amorphous InGaZnO4 cooled from the melt at 3 K/ps, O atom (bonded to 1 In, 1 Ga and 1 Zn; 3.21 Å from the defect) at an O vacancy (charge 0; the missing O was bonded to 1 Ga and 2 Zn; nearest metals Zn at 1.5 Å, Ga at 1.7 Å, Zn at 1.9 Å, Zn at 3.2 Å and Zn at 3.5 Å) by DFT-r2SCAN (remark: not checked against measurements; a learned potential made the glass; with the core hole its sign may differ) -> O 1s XPS binding energy shift (initial-state approximation) referenced to the mean of all O sites in the defect-free film -0.70 eV, defect-induced initial-state shift in the O 1s binding energy of the same atom -0.09 eV